First-principles data

| compound | symmetry | system | functional | result | observed |
|---|---|---|---|---|---|
| VRb₂Se₃ | C2/m, No. 12 | - | r²SCAN | mass density 3.71 g/cm³; energy relative to competing phases 2 meV per atom; cohesive energy 3.55 eV atom⁻¹ | - |
| CrCa₃N₃ | P6₃/m, No. 176 | - | r²SCAN | mass density 3.13 g/cm³; energy relative to competing phases 34 meV per atom; cohesive energy 4.50 eV atom⁻¹; D(E_F) 0.29 per eV per atom | - |
| AlBeCsTe₂Se | C222₁, No. 20 | - | r2SCAN+rVV10 | mass density 4.34 g/cm³; energy relative to competing phases 102 meV per atom; cohesive energy 3.57 eV atom⁻¹ | - |
| OsRuTi₂ | Fm3̄m, No. 225 | - | r²SCAN | mass density 11.06 g/cm³; energy relative to competing phases -3 meV per atom; cohesive energy 6.77 eV atom⁻¹; D(E_F) 0.19 per eV per atom | - |
| LaHg11 | I41/amd | - | r²SCAN | mass density 12.12 g/cm³; energy relative to competing phases 91 meV per atom; cohesive energy 0.84 eV atom⁻¹; D(E_F) 0.43 per eV per atom | - |
| Pd₃Mn | P6₃/mmc, No. 194 | - | r²SCAN | mass density 10.37 g/cm³; energy relative to competing phases 23 meV per atom; cohesive energy 4.22 eV atom⁻¹; D(E_F) 0.81 per eV per atom | - |
| GaInTe₂ | P2₁/c, No. 14 | - | r2SCAN+rVV10 | mass density 5.53 g/cm³; cohesive energy 3.08 eV atom⁻¹ | - |
| Bi₂OF₄ | Cmcm, No. 63 | - | r²SCAN | mass density 8.17 g/cm³; energy relative to competing phases 71 meV per atom; cohesive energy 3.83 eV atom⁻¹ | - |
| Ti4PdZnGa10 | Pmmm | - | r²SCAN | mass density 7.19 g/cm³; energy relative to competing phases 38 meV per atom; cohesive energy 3.72 eV atom⁻¹; D(E_F) 0.35 per eV per atom | - |
| InBaCl | R3̄m, No. 166 | - | r2SCAN+rVV10 | mass density 4.68 g/cm³; energy relative to competing phases 103 meV per atom; cohesive energy 3.80 eV atom⁻¹; D(E_F) 0.20 per eV per atom | - |
| W₃NiCs₂O₁₂ | R32, No. 155 | - | r2SCAN+U | mass density 6.84 g/cm³; energy relative to competing phases 64 meV per atom | - |
| Nb₄Bi₂O₁₃ | Cmc2₁, No. 36 | - | r2SCAN+rVV10 | mass density 7.01 g/cm³; energy relative to competing phases 48 meV per atom; cohesive energy 6.13 eV atom⁻¹ | - |
| Mo₂TiMnMg₂Sr₂Ba₄O₁₈ | Immm, No. 71 | - | r2SCAN+U | mass density 5.90 g/cm³; energy relative to competing phases 34 meV per atom | - |
| Cu₁₁O₁₂ | C2/m, No. 12 | - | r2SCAN+U+rVV10 | mass density 6.09 g/cm³; energy relative to competing phases 52 meV per atom; D(E_F) 0.09 per eV per atom | - |
| Mg₃₈GeO₄₀ | Cmmm, No. 65 | - | HSE | mass density 3.67 g/cm³; energy relative to competing phases 20 meV per atom | - |
| silicon ditelluride | P2₁/c, No. 14 | - | r2SCAN+rVV10 | mass density 4.37 g/cm³; energy relative to competing phases 14 meV per atom; cohesive energy 3.34 eV atom⁻¹ | SiTe2 (CdI2 type, P-3m1): density = 4.39 g/cm³ (pycnometry) |
| Ca₉As₂S₆ | P3̄1m, No. 162 | - | r²SCAN | mass density 2.66 g/cm³; energy relative to competing phases 69 meV per atom; cohesive energy 4.56 eV atom⁻¹ | - |
| BiIr2O6 | P-31m | - | r²SCAN | mass density 9.91 g/cm³; energy relative to competing phases 66 meV per atom; cohesive energy 4.68 eV atom⁻¹ | - |
| Al₂Zn₃IrNi₆ | P1, No. 1 | - | r²SCAN | mass density 9.33 g/cm³; energy relative to competing phases 62 meV per atom; cohesive energy 4.27 eV atom⁻¹; D(E_F) 0.42 per eV per atom | - |
| CoFeTi₂ | Fm3̄m, No. 225 | - | r²SCAN | mass density 6.60 g/cm³; energy relative to competing phases -1 meV per atom; cohesive energy 5.01 eV atom⁻¹; D(E_F) 0.44 per eV per atom | - |
| Na₂Cd₃P₂O₈F₂ | P2₁/c, No. 14 | spin-paired calculation | r2SCAN+rVV10 | mass density 4.46 g/cm³; cohesive energy 4.48 eV atom⁻¹ | - |
| TaNaTe₂ | P2₁/m, No. 11 | - | r2SCAN+rVV10 | mass density 7.65 g/cm³; cohesive energy 4.25 eV atom⁻¹; D(E_F) 0.224 per eV per atom | - |
| SrCa2O2(O2) | P4/nmm | - | r²SCAN | mass density 3.94 g/cm³; energy relative to competing phases 38 meV per atom; cohesive energy 5.17 eV atom⁻¹ | - |
| Sc₁₂CsSi₂Te₁₂ | P2/m, No. 10 | - | r2SCAN+rVV10 | mass density 4.93 g/cm³; energy relative to competing phases 42 meV per atom; cohesive energy 4.68 eV atom⁻¹; D(E_F) 0.53 per eV per atom | - |
| Pb₂Zr₈C₇ | R3̄m, No. 166 | - | GGA-PBEsol | mass density 8.06 g/cm³; energy relative to competing phases 41 meV per atom; D(E_F) 0.27 per eV per atom | - |
| ZnH₄As₂O₈ | Fdd2, No. 43 | - | r²SCAN | mass density 3.12 g/cm³; cohesive energy 3.85 eV atom⁻¹ | - |
| BiAl₇Ni₁₀ | I4/mmm, No. 139 | - | r²SCAN | mass density 7.03 g/cm³; cohesive energy 4.62 eV atom⁻¹; D(E_F) 0.443 per eV per atom | - |
| β-gallium(II) selenide | - | - | vdW-DF-cx | mass density 5.02 g/cm³; energy relative to competing phases -66 meV per atom | density = 5.03 g/cm³ (hexagonal) |
| ThFe4P12 | Im-3 | - | r²SCAN | mass density 5.83 g/cm³; energy relative to competing phases -38 meV per atom; cohesive energy 4.44 eV atom⁻¹ | - |
| Ba4Mn3Ga(P2O7)4 | P1 | - | r2SCAN+U | mass density 4.15 g/cm³; energy relative to competing phases 38 meV per atom | - |
| W₂Zr₇Ge₂C₈ | P6₃/mmc, No. 194 | - | r²SCAN | mass density 8.06 g/cm³; energy relative to competing phases 74 meV per atom; cohesive energy 7.24 eV atom⁻¹; D(E_F) 0.38 per eV per atom | - |
| Nb₄SnMn₃Y₄Ca₄O₂₄ | P1, No. 1 | - | r²SCAN | mass density 5.16 g/cm³; energy relative to competing phases 71 meV per atom; cohesive energy 6.33 eV atom⁻¹ | - |